First-principles data

| formula | symmetry | system | theory | shortest Zn–Zn distance [Å] |
|---|---|---|---|---|
| Sc3Ru3ZnGa8 | No. 160 | intermediate pair | DFT (r2SCAN) | 5.096 |
| Mg10Zn2Sc | No. 2 | long dopant–dopant distance | DFT (r2SCAN) | 4.930 |
| ZnRu7Si8 | I4/mmm | close pair | DFT (r2SCAN) | 2.908 |
| V9Zn2Si16 | No. 1 | long dopant–dopant distance | DFT (r2SCAN) | 4.087 |
| Ba7Tl12Zn2S14 | No. 1 | long dopant–dopant distance | r²SCAN+rVV10 | 5.920 |